Simulation summary

INT2 for Ti–O bond cleavage in Ti(OH)F2-OTi(OH)3 (TiO2 cluster model) by aqueous HF2⁻, 3 further explicit waters, etchant at 1 mol/L, a path on which the metal first binds the new group; at this point: with the bond whole and a new group other than water on the metal by B3LYP-D4/C-PCM → Ti-O distance (bond to the leaving group) 1.743 Å
third transition state in the aqueous cleavage of the Ti-O bond of Ti(OH)3-OTi(OH)3 (a cluster model of TiO2) by oxalic acid, 3 further explicit waters, etchant at 1 mol/L, a path on which the metal first binds the new group; at this point: Ti-O breaks by B3LYP-D4/C-PCM → Ti-O distance (bond to the leaving group) 2.571 Å, magnitude of the imaginary frequency 187 cm-1